Calculated properties

PET-OMAD-S (machine-learned potential) predicts that a neutral Nb vacancy (VNb) in W₅Nb₃ (Im3̄m) (32-atom host supercell, Nb-rich regime) has an E_form of 4.6 eV.